Computed values

| Crystal | Symmetry | System | Functional | Remark | Average bond length change upon relaxation from the ideal cut [%] | Largest center-to-center distance between atoms across the nanowire [Å] |
|---|---|---|---|---|---|---|
| Al3Hf | I4/mmm | free-standing 0.94 nm diameter [001] nanowire, D022 structure, 36 atoms per repeat, as Al27Hf9 | DFT (r2SCAN) | partly reconstructed from the ideal cut; a lower structure may have been missed | 5.5 | 8.4 |
| ScAl | Pm-3m | freestanding 0.76-nm-diameter nanowire oriented along the [100] direction, wire stoichiometry Al4Sc4, 8 atoms in the 1D unit cell | DFT (r2SCAN) | magnetic here, unlike the bulk, perhaps spuriously | -0.7 | 6.0 |
| PtSi | Pnma | free-standing 1.17 nm diameter [100] nanowire, 40 atoms per repeat, as Pt20Si20 | DFT (r2SCAN) | partly reconstructed from the ideal cut | -0.6 | 11.0 |
| tantalum disilicide | P6_222 | freestanding 0.45-nm-diameter nanowire oriented along the [10-10] direction, wire stoichiometry Ta3Si6, 9 atoms in the 1D unit cell | DFT (r2SCAN) | partly reconstructed from the ideal cut | 3.2 | 3.5 |